Simulation summary

| crystal | system | theory | remark | result |
|---|---|---|---|---|
| a 5-layer stack of WS2 in AbA CaC BcB CaC AbA stacking | sites lettered from the bottom, anions in capitals | HSE06 on r2SCAN+rVV10 geometries | not checked against measurements | computed band gap 1.68 eV |
| planar-constrained hexagonal h-Ga$_{0.75}$Sc$_{0.25}$N with 25% of the cations replaced by Al | stress-free, Ga$_{24}$Sc$_{12}$Al$_{12}$N$_{48}$ SQS supercell, one configuration | HSE06 on r2SCAN+rVV10 geometries | this method missed its lab check | computed band gap (counting any defect levels) 3.15 eV |
| bulk wurtzite Al0.75Sc0.25N | ordered alloy with zigzag chains of the rarer cation, stress-free | HSE06 on r2SCAN+rVV10 geometries | not checked against measurements | computed band gap 5.05 eV |
| Sr-substituted polar orthorhombic ZrO$_2$ with Sr on 3.12% of cation sites and 1.56% of the O sites vacant to compensate it | (001) epitaxial film, -1% biaxial strain, alloy modeled by one Zr$_{31}$SrO$_{63}$ SQS | LDA | not checked against measurements | computed band gap (counting any defect levels) 3.53 eV |
| polar AbA BcB configuration of parallel bilayer MoS$_2$ | under 1 GPa of vertical compressive stress, atomic planes lettered upward, capitals mark anions | optB86b-vdW | not checked against measurements | computed band gap 1.19 eV |
| m-phase Hf$_{0.5}$Zr$_{0.5}$O$_2$ (P21/c) containing lanthanum at 6.25% and phosphorus at 6.25% of all cations | stress-free, Hf$_{14}$Zr$_{14}$La$_2$P$_2$O$_{64}$ SQS supercell, one configuration | r2SCAN | not checked against measurements | computed band gap (counting any defect levels) 4.19 eV |
| In-substituted wurtzite GaN (33.3% cation-site substitution) | (0001) epitaxial film, -1% biaxial strain, alloy modeled by one Ga$_{32}$In$_{16}$N$_{48}$ SQS | HSE06 on r2SCAN+rVV10 geometries | this method missed its lab check | computed band gap (counting any defect levels) 2.14 eV |
| the 180° domain wall on (100) in polar orthorhombic (Pca21) HfO2 | with the tetragonal pattern kept and the polar layers in register | r2SCAN+rVV10 | not checked against measurements | computed band gap (of a single domain, on the supercell's k-mesh) 4.98 eV; computed band gap (with the walls, on the supercell's k-mesh) 4.82 eV; valence band edge relative to a single domain's 0.06 eV; conduction band edge relative to a single domain's -0.10 eV |
| monoclinic (P21/c) HfO2 with Ba on 3.12% of the cation sites and compensating vacancies on 1.56% of the O sites | clamped to the polar phase's (111) plane at -2% biaxial strain, in its own lowest orientation, one quasi-random Hf31BaO63 cell | r2SCAN+rVV10 | not checked against measurements; the monoclinic phase is strongly distorted | computed band gap (counting any defect levels) 4.69 eV |
| rs-Ga$_{0.75}$Sc$_{0.25}$N with 4.17 cation% Lu | stress-free, Ga$_{34}$Sc$_{12}$Lu$_2$N$_{48}$ SQS supercell, one configuration | r2SCAN | the same calculation in HSE06 missed its lab check | computed band gap (counting any defect levels) 1.79 eV |
| 8-layer stack of H-MoTe2 in AbA BcB CaC AbA BcB CaC AbA BcB stacking | stacking written from the bottom layer up, anion sites capitalized | HSE06 on r2SCAN+rVV10 geometries | not checked against measurements | computed band gap 1.12 eV |
| Pbcn-phase HfO$_2$ with Si substituting 6.25% of the cations | stress-free, Hf$_{30}$Si$_2$O$_{64}$ SQS supercell, one configuration | r2SCAN+rVV10 | not checked against measurements | computed band gap (counting any defect levels) 5.11 eV |